Calculated properties

According to HSE06 on r2SCAN geometries, an O atom (bonded to 2 Ga and 1 Zn; 3.17 Å from the defect) at interstitial H (charge -1; as H on metal; nearest metals Zn at 1.6 Å, Zn at 1.8 Å, Ga at 2.8 Å, Ga at 3.0 Å and In at 3.1 Å) in amorphous phase of InGaZnO4 (3 K/ps quench) (remark: such values missed their lab check; a learned potential made the glass; usually not the lowest form at this charge) has a nuclear quadrupole coupling constant C_Q of ¹⁷O of -5.11 MHz.
According to LAK on r2SCAN geometries, an O atom (neighbours Zn at 1.97 Å (which has 4 O), In at 2.10 Å (5 O), In at 2.15 Å (5 O), In at 2.55 Å (6 O); 3.25 Å from the defect) at interstitial H (charge -1; as H on metal; nearest metals Ga at 1.6 Å, In at 2.7 Å, Zn at 2.8 Å, In at 3.1 Å and Ga at 3.5 Å) in a-InGaZnO (In:Ga:Zn = 2:2:1) (remark: such values missed their lab check; a learned potential made the glass; usually not the lowest form at this charge; includes a lasting rearrangement of the glass) has a nuclear quadrupole coupling constant C_Q of ¹⁷O of 3.09 MHz and a η (EFG) of 0.58.
According to HSE06 on r2SCAN geometries, an O atom (bonded to 3 In at 2.10 Å) in a-InGaZnO (In:Ga:Zn = 5:1:6) (quenched structure 2, no defects) (remark: such values missed their lab check; a learned potential made the glass) has a nuclear quadrupole coupling constant C_Q of ¹⁷O of 5.14 MHz.
At the DFT (r2SCAN) level, an O atom (bonded to 3 In; to 3 In and 1 Zn without the defect; 3.07 Å from the defect) at an O vacancy (charge +2; the missing O was bonded to 1 In and 3 Zn; nearest metals Zn at 2.0 Å, Zn at 2.2 Å, In at 2.4 Å, Zn at 2.7 Å and Zn at 3.3 Å) in amorphous In-Zn-O with In:Zn = 1:2 (remark: such values missed their lab check; a learned potential made the glass; includes a lasting rearrangement of the glass) shows a nuclear quadrupole coupling constant C_Q of ¹⁷O of 2.19 MHz and a η (EFG) of 0.19.
At the LAK on r2SCAN geometries level, an O atom (bonded to 1 In, 1 Ga and 2 Zn; to 1 In, 1 Ga and 1 Zn without the defect; 3.31 Å from the defect) at an O vacancy (charge +2; the missing O was bonded to 2 Ga and 1 Zn; nearest metals Ga at 2.1 Å, Zn at 2.4 Å, Zn at 3.1 Å, Ga at 3.2 Å and Zn at 3.5 Å) in a-InGaZnO (In:Ga:Zn = 1:1:2) (remark: such values missed their lab check; a learned potential made the glass) shows a nuclear quadrupole coupling constant C_Q of ¹⁷O of 3.82 MHz.
According to HSE06 on r2SCAN geometries, an O atom (bonded to 1 In and 2 Ga at 1.87 to 2.15 Å) in a-InGaZnO (In:Ga:Zn = 5:1:3) (quenched structure 4, no defects) (remark: such values missed their lab check; a learned potential made the glass) has a nuclear quadrupole coupling constant C_Q of ¹⁷O of 4.96 MHz.
At the LAK on r2SCAN geometries level, an O atom (bonded to 2 In, 1 Ga and 1 Zn at 1.89 to 2.48 Å) in a-InGaZnO (In:Ga:Zn = 1:3:6) (quenched structure 4, no defects) (remark: such values missed their lab check; a learned potential made the glass) shows a nuclear quadrupole coupling constant C_Q of ¹⁷O of -2.33 MHz.
According to HSE06 on r2SCAN geometries, an O atom (bonded to 4 Zn; 3.41 Å from the defect) at an O vacancy (charge 0; the missing O was bonded to 4 Zn; nearest metals Zn at 1.5 Å, Zn at 1.8 Å, Zn at 1.9 Å, Zn at 2.8 Å and Zn at 3.3 Å) in a-InGaZnO (In:Ga:Zn = 1:1:4) (remark: such values missed their lab check; a learned potential made the glass) has a nuclear quadrupole coupling constant C_Q of ¹⁷O of -2.78 MHz.
According to LAK on r2SCAN geometries, an O atom (bonded to 1 In and 3 Zn; 3.94 Å from the defect) at interstitial H (charge +1; as a hydroxyl; nearest metals Zn at 2.3 Å, Zn at 2.4 Å, In at 2.7 Å, In at 2.8 Å and Ga at 2.9 Å) in a-InGaZnO (In:Ga:Zn = 4:2:3) (remark: such values missed their lab check; a learned potential made the glass; the structure isn't a minimum in HSE06; includes a lasting rearrangement of the glass) has a nuclear quadrupole coupling constant C_Q of ¹⁷O of -1.37 MHz.
At the LAK on r2SCAN geometries level, an O atom (bonded to 3 In and 1 Zn; 3.89 Å from the defect) at an O vacancy holding two H (charge +2; as one H on metal and a hydroxyl; the missing O was bonded to 3 In and 1 Zn; nearest metals In at 1.9 Å, In at 2.3 Å, Zn at 2.6 Å, In at 2.8 Å and In at 3.4 Å) in a-InGaZnO (In:Ga:Zn = 10:1:1) (remark: such values missed their lab check; a learned potential made the glass) shows a nuclear quadrupole coupling constant C_Q of ¹⁷O of -1.05 MHz.